Calculated properties

DFT-r2SCAN gives In$_{2}$O$_{3}$ (Ia-3) doped with lead to 9.5×10²⁰ cm⁻³ (3.12% of the indium sites) (periodic array of neutral dopants, site beside 6 O, at the undoped r2SCAN lattice, a competing form, moved to the site beside 6 O, site symmetry -3) (remark: not checked against measurements) an energy difference from the preferred form (site symmetry 2) of 0.04 eV, a ⟨d$_{NN}$⟩ around Pb of 2.250 angstrom and an off-site displacement of the lead atom of 0.00 angstrom.